First-principles data

CoPt₅Ni₆ (Immm, No. 71) by PET-OMat-S (machine-learned potential) -> formation energy -0.08 eV per atom